rev-vdW-DF2 run on SbTeCl (P6_3mc, #186) (remark: without LO-TO splitting) finished: highest optical phonon frequency at Γ = 214 cm-1
CHGNet 0.3.0 (machine-learned potential) run on InVO3 (R-3, #148) (remark: without LO-TO splitting) finished: highest optical phonon frequency at Γ = 499 cm-1